{"compound": "Pd7Cu", "space_group": "Fm-3m", "system": "(111) surface", "method": "DFT (r2SCAN)", "specific surface energy [J/m²]": 1.5}
{"compound": "wolframite-type ScNbO4", "space_group": "P2/c", "method": "MPB, on r²SCAN with the gap of HSE06", "minimum pitch between two waveguides at 450 nm [nm]": 629}
{"compound": "Mg3ZnO4", "space_group": "Pm-3m, no. 221", "method": "r²SCAN+rVV10", "bulk modulus B0 [GPa]": 177}
{"compound": "MnSnF6", "space_group": "R-3", "method": "DFT (r2SCAN)", "mean free path above which phonons carry half of the heat at room temperature (Boltzmann transport, r²SCAN) [nm]": 10.8, "r2SCAN BTE 4ph share of heat-carrying phonon scattering at room temperature [%]": 20.0}